| Compound | Space group | Method | Result |
|---|---|---|---|
| Rb3SnSbH2 | R3m, rhombohedral | r²SCAN+rVV10 | magnetic moment 0.00 μB per atom |
| GaSb(PO4)2 | P1, triclinic | DFT-r2SCAN | calculated least direct gap 4.66 eV |